Computed values

We ran RPBE//rev-vdW-DF2 on the decomposition of adsorbed BH2OC(CF3)(CHC(CF3)(O)) to adsorbed hfac and BH2 on Ru(0001) (hfac: hexafluoroacetylacetonate) (remark: not checked against measurements) and found that its ΔEr (each adsorbed species calculated separately) is 0.34 eV. We ran rev-vdW-DF2//r²SCAN+rVV10 on the reaction O-TaCl4* + H → O-TaCl3* + HCl (ligand's removal by a hydrogen atom; following O-H* + TaCl5 → O-TaCl4* + HCl; the grafted Ta is bonded to one O and one OH of the surface) on α-cristobalite SiO2(101) with 4.9 single silanols per nm² (1.63 nm² cell) (remark: not checked against measurements) and found that its ΔE_rxn (separated reactants → separated products) is -0.73 eV, its energy of the adsorbed products relative to the separated reactants, prior to desorption is -0.79 eV and its desorption energy of the gas-phase product is 0.06 eV. We ran optB88-vdW//rev-vdW-DF2 on CHCHO* → HCO* + CH* on Ir(211) (remark: not checked against measurements) and found that its ΔEr (each adsorbed species calculated separately) is -0.38 eV. We ran HSE06-D3(BJ)//r²SCAN+rVV10 on the reaction O-H* + Ru(dmbd)(CO)3 → O-Ru(CO)3(dmbd·H)* (Ru(dmbd)(CO)3 = tricarbonyl(2,3-dimethylbutadiene)ruthenium) on m-ZrO2(-111) hydroxylated with 4.5 bridging OH nm⁻² (1.33 nm² cell) (remark: not checked against measurements) and found that its energy of the adsorbed products relative to the separated reactants, with surface annealing is -0.49 eV. We ran r²SCAN+rVV10 on the reaction Hf(NMe2)4 → C8H23HfN4* + H* (by C-H scission; Hf(NMe2)4 = tetrakis(dimethylamido)hafnium) on bare tungsten(110) (1.13 nm² cell) (remark: not checked against measurements) and found that its ΔE_rxn (separated reactants → adsorbed products) is -4.89 eV. We ran rev-vdW-DF2//r²SCAN+rVV10 on the reaction SiH2CH3* + H* → SiH2* + CH4(g) (elimination from an adsorbed fragment; the group's CH3 leaves with the other site's H) at the two atoms of one dimer (Si-SiH2CH3 and Si-H) on H/Si(001)-(2×1), H-covered everywhere but the reaction site (2.36 nm² cell) (remark: not checked against measurements; the path's product lies well above the lowest) and found that its energy of reaction to the separated products is 2.12 eV, its reaction energy to the adsorbed products, before desorption is 2.02 eV and its desorption energy of the gaseous product is 0.10 eV. We ran optB88-vdW//rev-vdW-DF2 on the step in which adsorbed CHCHCHCHCHC and adsorbed O react to give adsorbed CCHCHCHCHC and adsorbed OH on Rh(111) (remark: not checked against measurements) and found that its ΔEr (each adsorbed species calculated separately) is 0.09 eV. When the dissociation of adsorbed CH3C(CH3)N into adsorbed CH3C(CH2)N and H on Mo(110) is calculated with optB88-vdW//rev-vdW-DF2 (remark: not checked against measurements), the ΔEr (each adsorbed species calculated separately) is -0.56 eV. When the reaction TiF* → Ti* + F* on Si/Ti-terminated C54-TiSi2(131) (axes a < b < c) is calculated with RPBE//rev-vdW-DF2 (remark: this method puts whole depositions too far uphill), the ΔEr (each adsorbed species calculated separately) is 0.49 eV. When the reaction Ru(tmm)(CO)3 → Ru(tmm)(CO)2* + CO (Ru(tmm)(CO)3 = tricarbonyl(trimethylenemethane)ruthenium) on a-InGaZnO4 (6.9 OH/nm²) (1.16 nm² cell) is calculated with r²SCAN+rVV10 (remark: not checked against measurements; one patch of a glass that a learned potential made; the slab has a lower form), the ΔE_rxn (separated reactants → adsorbed products) is 0.24 eV, the ΔE_rxn (separated reactants → separated products) is 0.46 eV and the desorption energy of the gaseous by-product is 0.22 eV. When the reaction CH3* + H* → CH4(g) (recombinative desorption) at two neighbouring atoms of a step's edge (C-CH3 and C-H) on 4H-SiC(0001) with single-bilayer steps and hydrogen passivation everywhere but the reaction site (2.62 nm² cell) is calculated with ωB97M-V//r²SCAN+rVV10 (remark: not checked against measurements), the energy of reaction to the separated products is 3.46 eV. When the reaction O-H* + Hf(MeCp)2Me(OMe) → O-Hf(MeCp)2Me* + MeOH (Hf(MeCp)2Me(OMe) = methoxo(methyl)bis(methylcyclopentadienyl)hafnium) at a full inhibitor layer of acetic acid (bound by AcOH + OH* → C2H3O2* + H2O; 6.7 per nm²), less one molecule per cell, on amorphous HfO2 with 6.7 OH per nm² (1.19 nm² cell) is calculated with rev-vdW-DF2//r²SCAN+rVV10 (remark: not checked against measurements; a surface atom is drawn up, over an unknown barrier; one patch of a glass that a learned potential made), the ΔE_rxn (separated reactants → adsorbed products) is 0.45 eV. When the reaction Ta(N(CH3)2)3(NH)* → Ta(N(CH3)2)3N* + H* on N-terminated ε-TaN(10-11) is calculated with rev-vdW-DF2 (remark: this method puts whole depositions too far uphill), the ΔEr (each adsorbed species calculated separately) is -0.68 eV. When the dissociation of adsorbed CH3CC into adsorbed CH2CC and H on Ni(111) is calculated with rev-vdW-DF2 (remark: not checked against measurements), the ΔEr (each adsorbed species calculated separately) is 0.19 eV. When the reaction O-H* + Ru(EtCp)2 → O-Ru(EtCp)* + EtCpH (Ru(EtCp)2 = bis(ethylcyclopentadienyl)ruthenium) at a full inhibitor layer of (dimethylamino)trimethylsilane (bound by SiMe3(NMe2) + H* → SiC3H9* + C2H7N; 2.7 per nm²) on amorphous Al2O3 with 7.2 OH per nm² (1.11 nm² cell) is calculated with optB88-vdW//r²SCAN+rVV10 (remark: not checked against measurements; one patch of a glass that a learned potential made; the slab has a lower form), the ΔE_rxn (separated reactants → separated products) is 1.63 eV. We ran RPBE//rev-vdW-DF2 on the reaction Ir(C2H5)F5* → IrF5* + C2H5* on Al/Ir-terminated IrAl(110) (remark: this method puts whole depositions too far uphill) and found that its ΔEr (each adsorbed species calculated separately) is -0.76 eV. When the reaction Si-O + H2 → Si-H + H-O of one molecule with one Si-O bond in phosphosilicate glass (PSG) with P:Si = 1:8 (Si32P4O74 model) (lowest found in a search over such bonds) is calculated with rev-vdW-DF2 on r²SCAN+rVV10 geometries (remark: the same calculation in r2SCAN+rVV10 missed its lab check on reaction energies; the glass is a bond-switching model), the energy change on reaction, starting from the free gas and the gas-free glass (negative when favoured) is 0.66 eV. We ran rev-vdW-DF2 on r²SCAN+rVV10 geometries on the reaction Si-CH3 + H2 → Si-H + CH4 of one molecule with one Si-CH3 bond in porous organosilicate glass (SiCOH) with two methyl groups to three Si (modelled as Si27C18O45H54) (at one 1.84 Å bond picked as typical, with the attacked Si bonded to 3 O and 1 C, and the leaving C to 3 H and 1 Si at angles of 111°, 111° and 111° to the bond) (remark: the same calculation in r2SCAN+rVV10 missed its lab check on reaction energies; the glass is a bond-switching model) and found that its final-state energy relative to the free reactant molecule and pristine glass (by-product in the gas phase, negative if exoergic) is 0.03 eV. When the reaction BHN(C(CH3)(NCH3))(CH3)* → BN(C(CH3)(NCH3))(CH3)* + H* on Cu(111) is calculated with r²SCAN+rVV10//rev-vdW-DF2 (remark: not checked against measurements), the ΔEr (each adsorbed species calculated separately) is -0.05 eV. When the reaction N-H* + Mo(NtBu)2(NMe2)2 → N-Mo(NtBu)2(NMe2)* + HNMe2 (Mo(NtBu)2(NMe2)2 = bis(tert-butylimido)bis(dimethylamido)molybdenum) on amorphous Si3N4 with 4.3 NH2 and 4.3 NH per 100 Å² of surface (2.33 nm² cell) is calculated with r²SCAN+rVV10 (remark: not checked against measurements; its edge-sharing tetrahedra may be unusually reactive; one patch of a glass that a learned potential made; the slab has a lower form), the ΔE_rxn (separated reactants → separated products) is -0.75 eV. We ran RPBE//rev-vdW-DF2 on the reaction Co(tmeda)(C2H5)Cl* + H* → Co(tmeda)Cl* + C2H6* on Al/Co-terminated CoAl(110) (tmeda: tetramethylethylenediamine) (remark: this method puts whole depositions too far uphill; the program warned about an electronic state) and found that its ΔEr (each adsorbed species calculated separately) is -1.40 eV. We ran optB88-vdW//rev-vdW-DF2 on the reaction RuO2* → RuO* + O* on Al-terminated RuAl(100) precovered with 20.5 O per nm² (1.07 nm² cell) (remark: this method puts whole depositions too far uphill; the surface itself rearranges; the layer rearranges into a higher form than its reference, and a lower one may exist; an adsorbed state may be short-lived; the layer has a lower arrangement that the search missed; may include a further rebuilding of the surface) and found that its ΔEr (each adsorbed species calculated separately) is -4.23 eV. When the formation of Ir(CO)3* and SiCl4* from IrCl(CO)3* and SiCl3* on the Si-terminated (011) facet of IrSi (unit cell with b < a < c) is calculated with optB88-vdW//rev-vdW-DF2 (remark: this method puts whole depositions too far uphill), the ΔEr (each adsorbed species calculated separately) is 0.87 eV.